Calculated properties

When the cleavage of the Si-N bond in Si(OH)3-NHSi(OH)3 (Si3N4 cluster model) by aqueous F⁻ in the presence of NH4⁺ (3 additional explicit water molecules, 1 M preassociated etchant, associative pathway) is calculated with ωB97M-V/C-PCM//B3LYP-D4 (remark: this method missed its lab check), the Gibbs free energy of the reactant complex relative to the separated reactants at 25 °C is -3.0 kJ/mol, the Gibbs free energy of the first transition state (Si-F bond formation) relative to the separated reactants at 25 °C is 28.7 kJ/mol, the Gibbs free energy at 25 °C of adduct intermediate Int1 referenced to the infinitely separated reactants is 15.9 kJ/mol, the Gibbs free energy of the second transition state (H transfer) relative to the separated reactants at 25 °C is 28.9 kJ/mol, the ΔG of the second intermediate vs. separated reactants (adduct, 25 °C) is -1.2 kJ/mol and the Gibbs free energy change from the isolated reactants to transition state 3 (silicon–nitrogen bond scission) at 25 °C is 15.1 kJ/mol.
We ran LC-ωPBE-D3(BJ)/SMD//B3LYP-D4 on Si-O bond breaking by aqueous HF/H3PO4 etchant in the Si(CH3)(OH)2-OSi(OH)3 cluster model of low-k carbon-doped oxide (3 additional explicit water molecules, 1 M preassociated etchant, associative pathway) (remark: this method missed its lab check) and found that its Gibbs free energy of the reactant complex relative to the separated reactants at 25 °C is 17.7 kJ/mol, its G_rel of the Si–F bond-forming, H-transfer transition state TS1 (25 °C, zero at separated reactants) is 67.5 kJ/mol, its Gibbs free energy of the intermediate (adduct) relative to the separated reactants at 25 °C is 55.1 kJ/mol and its Gibbs free energy of the product complex relative to the separated reactants at 25 °C is 13.8 kJ/mol.
We ran r2SCAN-D4/SMD//B3LYP-D4 on the aqueous cleavage of the Ga-As bond of Ga(OH)2(H2O)-AsH2 (a cluster model of GaAs) by H3PO4 (6 further explicit waters, etchant at 1 mol/L, a path on which the metal first binds the new group) (remark: this method missed its lab check; includes the metal's uptake of water; the metal may hold too few waters) and found that its Gibbs free energy of the reactant complex relative to the separated reactants at 25 °C is -28.5 kJ/mol, its Gibbs free energy of the first transition state (Ga-O bond formation) relative to the separated reactants at 25 °C is 1.0 kJ/mol, its Gibbs free energy at 25 °C of intermediate Int1 (after the metal binds a new ligand other than water, before bond cleavage) referenced to the infinitely separated reactants is -43.6 kJ/mol, its Gibbs free energy of the second transition state (H transfer) relative to the separated reactants at 25 °C is 23.4 kJ/mol, its Gibbs free energy of the second intermediate (bond intact, new non-water ligand on the metal) relative to the separated reactants at 25 °C is -11.7 kJ/mol and its Gibbs free energy of the product complex relative to the separated reactants at 25 °C is -29.6 kJ/mol.
When the aqueous cleavage of the Si-H bond of Si(CH3)3-H (a cluster model of hydrogen-rich SiC or SiCO) by water (direct mechanism in pure water, no adduct, 3 extra explicit H2O) is calculated with ωB97M-V/C-PCM//B3LYP-D4 (remark: this method missed its lab check), the Gibbs free energy of the reactant complex relative to the separated reactants at 25 °C is 29.0 kJ/mol, the free energy ΔG at 25 °C of the first activated complex, in which Si-O forms as Si-H breaks, taking the separated reactants as zero is 168.7 kJ/mol, the G(intermediate) − G(separated reactants) at 25 °C (bond broken, new group on the center) is 159.2 kJ/mol, the Gibbs free energy of the second transition state (H transfer) relative to the separated reactants at 25 °C is 181.9 kJ/mol and the Gibbs free energy of the product complex relative to the separated reactants at 25 °C is -60.9 kJ/mol.
When Zr-N cleavage by aqueous HF2⁻ etchant on surface-oxidized Zr nitride (surface cluster model Zr(OH)3-NHZr(OH)3) (3 additional explicit waters, etchant concentration 1 mol/L, via initial coordination of the entering group to the metal) is calculated with ωB97M-V/C-PCM//B3LYP-D4 (remark: this method missed its lab check; includes the metal's uptake of water; the metal may hold too few waters; forms with a further bridge, which can be much lower, were left out), the Gibbs free energy of the reactant complex relative to the separated reactants at 25 °C is -178.8 kJ/mol, the Gibbs free energy of the first transition state (Zr-F bond formation) relative to the separated reactants at 25 °C is -162.0 kJ/mol, the Gibbs free energy at 25 °C of intermediate Int1 (after the metal binds a new ligand other than water, before bond cleavage) referenced to the infinitely separated reactants is -238.1 kJ/mol, the ΔG_TS2 relative to the free reactants (Zr-F bond forming, T = 25 °C) is -212.1 kJ/mol, the Gibbs free energy of the second intermediate (bond intact, new non-water ligand on the metal) relative to the separated reactants at 25 °C is -289.1 kJ/mol and the Gibbs free energy change from the isolated reactants to transition state 3 (zirconium–nitrogen bond scission) at 25 °C is -212.9 kJ/mol.
We ran LC-ωPBE-D3(BJ)/SMD//B3LYP-D4 on the hydrolysis of the Si–H bond of the silicon cluster model Si(SiH3)3-H in water (direct mechanism in pure water, no adduct, 2 extra explicit H2O) (remark: this method missed its lab check) and found that its Gibbs free energy of the reactant complex relative to the separated reactants at 25 °C is 23.4 kJ/mol, its relative Gibbs free energy of the TS for Si–O formation, Si–H cleavage and 3 H transfers at 25 °C (separated reactants = 0) is 163.0 kJ/mol and its Gibbs free energy of the product complex relative to the separated reactants at 25 °C is -16.2 kJ/mol.
When the aqueous cleavage of the Si-O bond of Si(OH)2-O in the ring Si(OH)2O(SiH2O)4 (a cluster model of SiO2) by HF with HCl (3 additional explicit water molecules, 1 M preassociated etchant, associative pathway) is calculated with ωB97M-V/SMD//B3LYP-D4 (remark: this method missed its lab check), the Gibbs free energy of the reactant complex relative to the separated reactants at 25 °C is 14.9 kJ/mol, the G_rel of the Si–F bond-forming, H-transfer transition state TS1 (25 °C, zero at separated reactants) is 55.8 kJ/mol, the Gibbs free energy at 25 °C of adduct intermediate Int1 referenced to the infinitely separated reactants is 42.6 kJ/mol, the ΔG of the second intermediate vs. separated reactants (adduct, 25 °C) is 33.0 kJ/mol, the Gibbs free energy change from the isolated reactants to transition state 3 (silicon–oxygen bond scission) at 25 °C is 36.1 kJ/mol and the Gibbs free energy of the product complex relative to the separated reactants at 25 °C is 0.8 kJ/mol.
When the aqueous cleavage of the Sn-O bond of Sn(OH)3-OSn(OH)2CH3 (a cluster model of a tin-oxo resist) by HF (3 further explicit waters, etchant at 1 mol/L, a path on which the metal first binds the new group) is calculated with PBE0-D3(BJ)/SMD//B3LYP-D4 (remark: this method missed its lab check; includes the metal's uptake of water; the metal may hold too few waters; forms with a further bridge, which can be much lower, were left out), the Gibbs free energy of the reactant complex relative to the separated reactants at 25 °C is -38.0 kJ/mol, the G_rel of the Sn–F bond-forming, H-transfer transition state TS1 (25 °C, zero at separated reactants) is -1.4 kJ/mol, the Gibbs energy with respect to the infinitely separated reactants of the intermediate with the bond intact and a new group other than water coordinated to the metal at 25 °C is -59.9 kJ/mol, the ΔG‡(TS2) with respect to the separated reactants for Sn–O bond scission at 25 °C is -26.5 kJ/mol and the Gibbs free energy of the product complex relative to the separated reactants at 25 °C is -48.9 kJ/mol.
We ran ωB97M-V/C-PCM//B3LYP-D4 on the aqueous oxidation of the Si-Si bond of SiH2(NH2)-SiH3 (a cluster model of silicon-rich nitride) by HO2⁻ (stepwise oxidative pathway, 1 M etchant, 3 added explicit waters) (remark: this method missed its lab check) and found that its Gibbs free energy of the reactant complex relative to the separated reactants at 25 °C is 22.1 kJ/mol, its Gibbs free energy of the first transition state (Si-O bond formation) relative to the separated reactants at 25 °C is 25.4 kJ/mol, its ΔG(IM1) vs. separated reactants (bond intact, 25 °C) is 13.3 kJ/mol, its relative Gibbs free energy of transition state 2 vs. separated reactants, Si–O bond forming and Si–O bond breaking, at 25 °C is 37.4 kJ/mol, its ΔG of the second intermediate vs. separated reactants (adduct, 25 °C) is 3.6 kJ/mol and its Gibbs energy of the third transition state relative to the separated reactants (Si-O forms, Si-Si breaks and O-O breaks, 25 °C) is 29.9 kJ/mol.
When the aqueous-phase hydrolysis of the V-O linkage by H3O⁺ in the VO(OH)2-OVO(OH)2 cluster representing V2O5 (hydrolysis reaction, 3 additional explicit waters, etchant concentration 1 mol/L) is calculated with PBE0-D3(BJ)/SMD//B3LYP-D4 (remark: this method missed its lab check; includes the metal's uptake of water; the metal may hold too few waters; forms with a further bridge, which can be much lower, were left out), the Gibbs free energy of the reactant complex relative to the separated reactants at 25 °C is 51.0 kJ/mol and the Gibbs free energy of the product complex relative to the separated reactants at 25 °C is 72.1 kJ/mol.
We ran ωB97M-V/SMD//B3LYP-D4 on the aqueous cleavage of the Si-N bond of Si(NH2)3-NH2 (a cluster model of silicon nitride) by water (no further explicit waters, etchant at 1 mol/L, associative path) (remark: this method missed its lab check) and found that its Gibbs free energy of the reactant complex relative to the separated reactants at 25 °C is 5.2 kJ/mol, its G_rel of the Si–O bond-forming, H-transfer transition state TS1 (25 °C, zero at separated reactants) is 97.3 kJ/mol, its Gibbs free energy of the intermediate (adduct) relative to the separated reactants at 25 °C is -0.2 kJ/mol, its ΔG‡(TS2) with respect to the separated reactants for Si–N bond scission at 25 °C is 0.7 kJ/mol and its Gibbs free energy of the product complex relative to the separated reactants at 25 °C is -39.6 kJ/mol.
We ran r2SCAN-D4/SMD//B3LYP-D4 on Si-O acid hydrolysis of Si(OH)3-OH by H3O⁺(aq) (2 additional explicit water molecules, 1 M etchant, associative mechanism) (remark: this method missed its lab check; probably too high, as the hydronium must stay beside the bond) and found that its Gibbs free energy of the reactant complex relative to the separated reactants at 25 °C is 24.7 kJ/mol, its Gibbs free energy of the first transition state (Si-O bond formation) relative to the separated reactants at 25 °C is 55.5 kJ/mol, its Gibbs free energy of the intermediate (adduct) relative to the separated reactants at 25 °C is 52.5 kJ/mol, its ΔG(separated reactants → TS2) for Si–O bond cleavage with transfer of hydrogen at 25 °C is 54.1 kJ/mol and its Gibbs free energy of the product complex relative to the separated reactants at 25 °C is 24.7 kJ/mol.
When H3PO4-assisted hydrolysis of the Si–N bond in the silicon nitride cluster model SiF3-NHSi(NH2)3 in aqueous solution (3 additional explicit water molecules, 1 M etchant, associative mechanism) is calculated with PBE0-D3(BJ)/SMD//B3LYP-D4 (remark: this method missed its lab check), the Gibbs free energy of the reactant complex relative to the separated reactants at 25 °C is -12.3 kJ/mol, the Gibbs free energy of the first transition state (Si-O bond formation) relative to the separated reactants at 25 °C is 2.4 kJ/mol, the Gibbs free energy at 25 °C of adduct intermediate Int1 referenced to the infinitely separated reactants is -10.1 kJ/mol, the Gibbs free energy of the second transition state (H transfer) relative to the separated reactants at 25 °C is -9.2 kJ/mol, the ΔG of the second intermediate vs. separated reactants (adduct, 25 °C) is -48.4 kJ/mol and the relative Gibbs energy of the third transition state (hydrogen transfer, 25 °C, separated reactants = 0) is -30.1 kJ/mol.
We ran ωB97M-V/C-PCM//B3LYP-D4 on Si–N bond cleavage in Si(CH2SiH3)(OH)2-NHSiH3 (SiCN cluster model) by two HF molecules in aqueous solution (3 additional explicit water molecules, 1 M preassociated etchant, associative pathway) (remark: this method missed its lab check) and found that its Gibbs free energy of the reactant complex relative to the separated reactants at 25 °C is 21.6 kJ/mol, its Gibbs free energy of the first transition state (Si-F bond formation) relative to the separated reactants at 25 °C is 44.6 kJ/mol, its Gibbs free energy of the intermediate (adduct) relative to the separated reactants at 25 °C is 2.8 kJ/mol, its ΔG‡(TS2) with respect to the separated reactants for Si–N bond scission at 25 °C is 2.9 kJ/mol and its Gibbs free energy of the product complex relative to the separated reactants at 25 °C is -44.5 kJ/mol.
When the cleavage of the Si-N bond in SiH(OH)2-NHSiH3 (Si3N4 cluster model) by aqueous F⁻ in the presence of NH4⁺ (3 additional explicit water molecules, 1 M preassociated etchant, associative pathway) is calculated with PBE0-D3(BJ)/SMD//B3LYP-D4 (remark: this method missed its lab check), the Gibbs free energy of the reactant complex relative to the separated reactants at 25 °C is 10.8 kJ/mol, the Gibbs free energy of the first transition state (Si-F bond formation) relative to the separated reactants at 25 °C is 38.7 kJ/mol, the Gibbs free energy at 25 °C of adduct intermediate Int1 referenced to the infinitely separated reactants is 29.1 kJ/mol, the Gibbs free energy of the second transition state (H transfer) relative to the separated reactants at 25 °C is 50.2 kJ/mol, the ΔG of the second intermediate vs. separated reactants (adduct, 25 °C) is 16.2 kJ/mol and the free energy of the third transition state (Si-N bond breaking with hydrogen transfer) with respect to the isolated reactants at 25 °C is 16.1 kJ/mol.
We ran r2SCAN-D4/SMD//B3LYP-D4 on Si-Cl bond cleavage in Si(SiH3)3-Cl (cluster model of halogen-etched Si) by aqueous HF2⁻ (2 additional explicit water molecules, 1 M etchant, associative mechanism) (remark: this method missed its lab check) and found that its Gibbs free energy of the reactant complex relative to the separated reactants at 25 °C is 20.6 kJ/mol, its Gibbs free energy of the intermediate (adduct) relative to the separated reactants at 25 °C is -2.5 kJ/mol and its Gibbs free energy of the product complex relative to the separated reactants at 25 °C is -16.8 kJ/mol.
When the aqueous-phase hydrolysis of the Hf-O linkage by H3O⁺ in the Hf(OH)F2-OHf(OH)3 cluster representing HfO2 (hydrolysis reaction, 3 additional explicit waters, etchant concentration 1 mol/L) is calculated with ωB97M-V/C-PCM//B3LYP-D4 (remark: this method missed its lab check; includes the metal's uptake of water; the metal may hold too few waters; forms with a further bridge, which can be much lower, were left out), the Gibbs free energy of the reactant complex relative to the separated reactants at 25 °C is -192.5 kJ/mol, the Gibbs free energy of activation for Hf–O bond cleavage at 25 °C relative to the separated reactants is -118.8 kJ/mol and the Gibbs free energy of the product complex relative to the separated reactants at 25 °C is -145.3 kJ/mol.
When the aqueous oxidation of the Si-H bond of Si-H at a corner of a ten-atom cage cut from silicon and capped with H, as on a (111) face (a cluster model of silicon) by peracetic acid with HF (3 additional explicit water molecules, 1 M preassociated etchant, single-step oxidation) is calculated with LC-ωPBE-D3(BJ)/SMD//B3LYP-D4 (remark: this method missed its lab check), the Gibbs free energy of the reactant complex relative to the separated reactants at 25 °C is 18.4 kJ/mol, the Gibbs free energy of activation relative to the separated reactants at 25 °C (Si–O and H–O forming, Si–H and O–O breaking, 2 H transferred) is 153.6 kJ/mol and the Gibbs free energy of the product complex relative to the separated reactants at 25 °C is -385.6 kJ/mol.
We ran PBE0-D3(BJ)/SMD//B3LYP-D4 on Si-O acid hydrolysis of Si(OH)2F-OH by H3O⁺(aq) (3 additional explicit water molecules, 1 M etchant, associative mechanism) (remark: this method missed its lab check; probably too high, as the hydronium must stay beside the bond) and found that its Gibbs free energy of the reactant complex relative to the separated reactants at 25 °C is 23.3 kJ/mol, its Gibbs free energy at 25 °C of adduct intermediate Int1 referenced to the infinitely separated reactants is 64.3 kJ/mol, its ΔG of the second intermediate vs. separated reactants (adduct, 25 °C) is 60.2 kJ/mol, its Int3 adduct free energy vs. free reactants (25 °C) is 63.4 kJ/mol, its TS4 Gibbs energy ΔG referenced to the separate reactants at 25 °C (Si–O bond rupture) is 63.9 kJ/mol and its Gibbs free energy of the product complex relative to the separated reactants at 25 °C is 21.0 kJ/mol.
When the aqueous oxidation of the Si-Si bond of SiF3-SiH3 (a cluster model of silicon) by H2O2 with F⁻ (3 further explicit waters, etchant at 1 mol/L, its parts already together, multistep oxidation) is calculated with PBE0-D3(BJ)/SMD//B3LYP-D4 (remark: this method missed its lab check), the Gibbs free energy of the reactant complex relative to the separated reactants at 25 °C is 25.0 kJ/mol, the Gibbs free energy at 25 °C of adduct intermediate Int1 referenced to the infinitely separated reactants is -25.2 kJ/mol, the ΔG of the second intermediate vs. separated reactants (adduct, 25 °C) is 20.6 kJ/mol, the relative free energy of the third TS with respect to the separated reactants, Si-O forms, Si-Si breaks, O-O breaks and H transfers, 25 °C is 27.1 kJ/mol and the Gibbs free energy of the product complex relative to the separated reactants at 25 °C is -541.8 kJ/mol.
When the aqueous cleavage of the Si-O bond of Si(CH3)(OH)2-OSiH3 (a cluster model of a low-k organosilicate) by H3PO4 (6 further explicit waters, etchant at 1 mol/L, associative path) is calculated with r2SCAN-D4/SMD//B3LYP-D4 (remark: this method missed its lab check), the Gibbs free energy of the reactant complex relative to the separated reactants at 25 °C is 6.3 kJ/mol, the relative Gibbs free energy of TS1 (Si-O bond forming and 2 H transfers, 25 °C, separated reactants set to zero) is 63.4 kJ/mol, the ΔG‡(TS2) with respect to the separated reactants for Si–O bond scission at 25 °C is 68.4 kJ/mol and the Gibbs free energy of the product complex relative to the separated reactants at 25 °C is 24.1 kJ/mol.
We ran ωB97M-V/C-PCM//B3LYP-D4 on the aqueous-phase hydrolysis of the Ti-O linkage by H3O⁺ in the Ti(OH)2F-OTi(OH)3 cluster representing TiO2 (hydrolysis reaction, 3 additional explicit waters, etchant concentration 1 mol/L) (remark: this method missed its lab check; includes the metal's uptake of water; the metal may hold too few waters; forms with a further bridge, which can be much lower, were left out) and found that its Gibbs free energy of the reactant complex relative to the separated reactants at 25 °C is -45.2 kJ/mol, its Gibbs free energy of activation for Ti–O bond cleavage at 25 °C relative to the separated reactants is 13.2 kJ/mol and its Gibbs free energy of the product complex relative to the separated reactants at 25 °C is -0.7 kJ/mol.
When the aqueous etch step in which F⁻ breaks the Si-O bond of Si(OH)3-OH (1 extra explicit H2O, 1 M etchant, associative mechanism) is calculated with r2SCAN-D4/SMD//B3LYP-D4 (remark: this method missed its lab check; with so few waters the separated reactants lie too high, so the etchant seems too reactive), the Gibbs free energy of the reactant complex relative to the separated reactants at 25 °C is -22.9 kJ/mol, the Gibbs free energy of the first transition state (Si-F bond formation) relative to the separated reactants at 25 °C is -1.4 kJ/mol, the Gibbs free energy of the intermediate (adduct) relative to the separated reactants at 25 °C is -14.1 kJ/mol, the ΔG(separated reactants → TS2) for Si–O bond cleavage with transfer of hydrogen at 25 °C is 33.2 kJ/mol and the Gibbs free energy of the product complex relative to the separated reactants at 25 °C is -11.4 kJ/mol.
When the aqueous oxidation of the Si-Ge bond of Si(OH)3-GeH3 (a cluster model of SiGe) by H2SO5 (3 further explicit waters, etchant at 1 mol/L, its parts already together, multistep oxidation) is calculated with ωB97M-V/SMD//B3LYP-D4 (remark: this method missed its lab check), the Gibbs free energy of the reactant complex relative to the separated reactants at 25 °C is 15.6 kJ/mol, the relative Gibbs free energy of TS1 (Si-O bond forming and 2 H transfers, 25 °C, separated reactants set to zero) is 59.3 kJ/mol, the Gibbs free energy of the intermediate (adduct) relative to the separated reactants at 25 °C is 51.0 kJ/mol, the ΔG of the second saddle point relative to separated reactants, Ge-O bond formation, Si-Ge and O-O bond rupture, 2 H transfers, 25 °C is 84.2 kJ/mol and the Gibbs free energy of the product complex relative to the separated reactants at 25 °C is -471.9 kJ/mol.